First-principles data

Compound & Space group & System & Method & Remark & Result \\
\hline
tetragonal ZnBe3O4 & I-42m, tetragonal & (110) slab & r2SCAN & - & surface energy per unit area 1.36 J/m² \\
Fm-3m Co2FeAl(110) on Cmcm Sr2Ta2O7(010) & - & - & r²SCAN+rVV10 with HSE06 band edges & this method failed a lab check: a barrier's change between two metals on one substrate & Φ_Bn 0.0493 eV; Φ_Bp 4.31 eV \\
CaPdF6 (11-20) on an InF3 (11-20) substrate, lattice match 2 & - & - & r²SCAN+rVV10 & - & separation work 1.48 J/m²; shortest nearest-neighbor distance across the interface 2.15 angstrom; potential step due to the interface dipole -0.476 eV \\
Fm-3m TiC(100) on Ia-3 In2O3(100) & - & - & r²SCAN+rVV10 & - & shortest nearest-neighbor distance across the interface 1.36 angstrom \\
Fm-3m BaF2(111) on P21/m HfSe3(001) & - & - & r²SCAN+rVV10 & - & separation work 0.291 J/m²; shortest nearest-neighbor distance across the interface 3.24 angstrom; potential step due to the interface dipole -0.0372 eV \\
Fm-3m Ni(100) on R-3c Al2O3(01-12), fit 2 & - & - & r²SCAN+rVV10 & - & shortest nearest-neighbor distance across the interface 1.96 angstrom; potential step due to the interface dipole 0.887 eV \\
YZr8Al3 & P4/mmm & partner: MgO(001) & r²SCAN+rVV10 & - & r2SCAN+rVV10 work of adhesion to MgO(001) 2.07 J/m² \\
cubic ZnS (110) grown on hexagonal BN (0001) & - & - & r²SCAN+rVV10 with HSE06 band edges & - & ΔE_v (ZnS relative to BN) 0.00735 eV; ΔE_c (ZnS relative to BN) -2.11 eV \\
SrCl2 (111) on a WS2 (0001) substrate, lattice match 2 & - & - & r²SCAN+rVV10 & - & separation work 0.194 J/m²; shortest nearest-neighbor distance across the interface 3.31 angstrom; potential step due to the interface dipole -0.00611 eV \\
bilayer SnSe2 & - & - & r²SCAN+rVV10 & - & out-of-plane interlayer force constant per unit area 42.5 GPa/nm; tangential interface stiffness (K_t) 15.9 GPa/nm; vdW gap between facing atomic planes 3.09 angstrom \\
In on BAs(110) & - & - & r²SCAN with HSE06 band edges & this method failed a lab check: a barrier's change between two contacts on one III–V crystal; this method failed a lab check: a barrier's change between two nitrides or other such compounds on Si or Ge & Φ_Bn 1.55 eV; Φ_Bp 0.214 eV \\
TiAl (101) on top of MoO3 (100) & - & - & r²SCAN+rVV10 with HSE06 band edges & this method failed a lab check: a barrier's change between two metals on one substrate & Φ_Bn 0.174 eV; Φ_Bp 3.03 eV \\